NbB3 (space group C2/c, No. 15), dilute limit of Ga doping; r2SCAN meta-GGA; E_sol(Ga_Nb) 1.84 eV; ΔH_sol(Ga on Nb site) at saturation 1.84 eV; Ga_Nb defect relaxation volume ΔV_rel -0.4 Å³